[r²SCAN on r²SCAN+rVV10 geometries] a free-standing (110) film of 6 cation layers cut from tetragonal (P42/nmc) ZrO2, indexed on a 3.6 × 3.6 × 5.2 Å cell, with 2 NH3 taken up on each face per 26 Å² cell (remark: not checked against measurements; the bare film is only metastable; it may have no barrier to the lower form; only metastable): E_ads per NH₃ on the clean slab (negative if exothermic) = -0.810 eV
[r²SCAN-D4/SMD//B3LYP-D4] the aqueous reaction NH3 + Hf(OH)3(OHf(OH)3) → Hf(OH)3(NH2) + Hf(OH)4, undissociated molecules at 1 mol/L in pure water, no explicit solvent (remark: checked against only a few measurements): Gibbs free energy change for the reaction at 25 °C = 79.5 kJ/mol
[harmonic transition-state theory on rev-vdW-DF2] the reaction Al(CH3)3* → Al(CH3)2* + CH3* on Al/Cu-terminated θ-CuAl2(101) (remark: this method missed its lab check on barriers; it probably has a faster way to split): log10 k_f(200 °C) in s⁻¹ = 12.6, log10 k_f(300 °C) in s⁻¹ = 12.6, log10 k_f(400 °C) in s⁻¹ = 12.7, log₁₀(k_−1/s⁻¹), reverse step, per site with θ = 1 for each reacting adsorbate, T = 300 °C = 8.5, base-10 logarithm of the reactive sticking coefficient at 300 °C = 0.0
[r²SCAN] trinickel aluminide (Pm3̄m), Nᵢ, P_N₂ = 1 bar, solid solution only, compounds not considered (remark: not checked against measurements; run without spin, though r2SCAN would give the crystal moments): log10 of the equilibrium concentration of dissolved N in atoms per host atom at 400 °C = -3.4, log10 of the equilibrium concentration of dissolved N in atoms per host atom at 800 °C = -4.0
[PBEsol] hydroxylated α-cristobalite SiO₂(101) (single silanols, 4.9 OH/nm²), band of the C-C stretch of CH bonded to two C and Hf (mixed with the bend of CH bonded to two C and Hf; C-C stretch of CH3 bonded to C; the higher in wavenumber of 2 such; one mode per cell) at the reacting site after the step O-H* + Hf(MeCp)2Me(OMe) → O-Hf(MeCp)Me(OMe)* + MeCpH, supercell cross-section 1.6 nm² (remark: not checked against measurements; the product may have lower forms; rough, from few k-points): IR intensity per cell summed over both in-plane directions = 3.4 km/mol
[ωB97M-V/SMD//B3LYP-D4] third transition state in the aqueous cleavage of the Ge-O bond of Ge(OH)3-OSiH3 (a cluster model of SiGe's oxide) by acid hydrolysis with H3O⁺, 2 further explicit waters, etchant at 1 mol/L, associative path; at this point: Ge-O breaks and H transfer: Ge(central)–O(leaving) Wiberg index = 0.22, partial charge on the central Ge from IAO population analysis = 1.76 e, IAO charge on the leaving O = -0.83 e
[ωB97M-V/SMD//B3LYP-D4] the intermediate in the aqueous oxidation of the Si-Ge bond of Si(GeH3)3-GeH3 (a cluster model of SiGe) by H2O2 with F⁻, 3 further explicit waters, etchant at 1 mol/L, its parts already together, multistep oxidation; at this point: adduct: Si(central)–Ge(leaving) Wiberg index = 0.70, partial charge on the central Si from IAO population analysis = 0.33 e, IAO charge on the leaving Ge = -0.02 e, Si-O Wiberg bond order (new bond) = 0.35
[ωB97M-V/SMD//B3LYP-D4] the aqueous cleavage of the Zn-S bond of Zn(OH)(H2O)2-SH (a cluster model of ZnS) by OH⁻, 3 further explicit waters, etchant at 1 mol/L, hydrolysis (remark: this method missed its lab check; the metal has fewer neighbors than in many solids, so may react far more easily than its film; the metal may hold too few waters; ωB97M-V's barriers on metals are below measured ones): contribution of the gas-phase electronic energy to Δ‡G at T = 25 °C = 120.0 kJ/mol, implicit solvation term in ΔG‡ (25 °C) = -59.4 kJ/mol, ΔZPE term of the free-energy barrier ΔG‡ at 25 °C = -3.2 kJ/mol, thermal contribution to the activation enthalpy (excluding zero-point energy) at 25 °C = -1.3 kJ/mol, -TΔS term in the Gibbs free energy barrier at 25 °C = 2.9 kJ/mol
[r²SCAN+rVV10 on rev-vdW-DF2 geometries] bare (110)-oriented tantalum surface, ordered monolayer of the phosphonic acid C2H7O3P (R-PO(OH)2 → RPO3H* + ½ H2, R = ethyl), coverage 3.72 molecules nm⁻², 2 per surface cell (remark: this kind of calculation missed its lab check; such changes were mostly too negative): ΔΦ = -3.07 eV
[HSE06] monoclinic HfO2 (P21/c), N on O's site next to interstitial Li, charge +1, spin 1/2, on the O site with 3 Hf at a mean 2.08 Å, about C1 symmetry, nucleus: O with 3 Hf at 2.05 to 2.14 Å, 2.81 Å from the atom with the most spin (remark: this charge is never the stable one): ¹⁷O principal hyperfine coupling constant (smallest in magnitude) = -3.24 MHz, oxygen-17 hyperfine interaction tensor eigenvalue with the middle absolute value = -3.44 MHz, largest-magnitude principal value of the ¹⁷O hyperfine tensor = -19.4 MHz, core correction A_1c to the ¹⁷O Fermi-contact hyperfine coupling = 4.31 MHz
[ωB97M-V/C-PCM//B3LYP-D4] aqueous silicon–hydrogen bond oxidation in the SiH₂(GeH₃)–H cluster model of SiGe with ClO⁻ as the oxidizing agent, explicit solvation by 3 extra waters, 1 molar etchant, oxidation in more than one elementary step (remark: this method missed its lab check; only the oxidant's O transfer was searched, and its Cl transfer may be much faster): largest free energy barrier at 25 °C measured from the reactants or any preceding minimum = 88.7 kJ/mol, log10 of the per-bond transition state theory rate in s⁻¹ at 25 °C in 1 M etchant = -2.7
[ωB97X-D3(BJ)] transition state of the gas-phase ligand exchange TaH3Cp2 + Al(CH3)3 → TaH2(CH3)Cp2 + AlH(CH3)2, singlet reaction channel: Al-H distance (forming bond) = 1.63 Å, forming-bond Al-H Mayer BO = 0.56
[r²SCAN] amorphous Ga-Zn mixed oxide with a molar Ga-to-Zn ratio of 1:2, O atom (bonded to 2 Ga and 1 Zn; to 2 Ga and 2 Zn without the defect; 3.90 Å from the defect) at an O vacancy holding one H (charge -1; as H on metal; the missing O was bonded to 1 Ga and 3 Zn; nearest metals Zn at 1.3 Å, Ga at 1.7 Å, Zn at 2.0 Å, Zn at 2.1 Å and Zn at 3.2 Å) (remark: not checked against measurements; a learned potential made the glass; it may ionize in a larger cell; metals trap two of the electrons, and in HSE06 such forms are almost never as stable as charge +1; without the cell's charged background, about 0.2 eV higher per unit of positive charge; with the core hole its sign may differ): initial-state O 1s core-level binding energy shift relative to the O average in the defect-free film = 0.30 eV, initial-state O 1s core-level shift (CLS) from the same atom's binding energy in the pristine structure = -0.34 eV
[r²SCAN+rVV10] one C atom on free-standing graphene with a single C vacancy whose 3 rim atoms are replaced by N (remark: barely checked against measurements): energy required to remove the atom from its most stable site to the free-atom state = 7.38 eV, lowest-energy-site energy relative to adsorption on the pristine layer = -6.38 eV
[r²SCAN] amorphous InGaZnO_x (In/Ga/Zn molar ratio 2/1/3), O atom (bonded to 1 In and 3 Zn; 3.87 Å from the defect) at interstitial H (charge -1; as a hydroxyl; nearest metals Zn at 2.2 Å, In at 2.4 Å, In at 2.6 Å, Zn at 2.7 Å and Zn at 2.8 Å) (remark: not checked against measurements; a learned potential made the glass; it may ionize in a larger cell; metals trap two of the electrons, and in HSE06 such forms are almost never as stable as charge +1; without the cell's charged background, about 0.2 eV higher per unit of positive charge; with the core hole its sign may differ): initial-state O 1s core-level binding energy shift relative to the O average in the defect-free film = 0.07 eV, initial-state O 1s core-level shift (CLS) from the same atom's binding energy in the pristine structure = -0.08 eV
[HSE06 on r²SCAN geometries] amorphous InGaZnO_x (In/Ga/Zn molar ratio 1/4/1), Ga atom (bonded to 5 O; 3.66 Å from the defect) at interstitial H (charge +1; as a hydroxyl; nearest metals Ga at 2.4 Å, Ga at 2.4 Å, Ga at 2.8 Å, Zn at 3.0 Å and Ga at 3.1 Å) (remark: such values missed their lab check; a learned potential made the glass): gallium-71 quadrupolar coupling C_Q = 19.8 MHz